DFT results

Calculations on Ta$_{4}$Ni$_{3}$ (space group P6/mmm) with EAM (force field) yield a bulk modulus B of 147 GPa.

With PET-MAD-S 1.6 (machine-learned potential), we obtain for CaAlCl$_{6}$ (space group Fm$\bar{3}$m) a bulk modulus B of 30 GPa.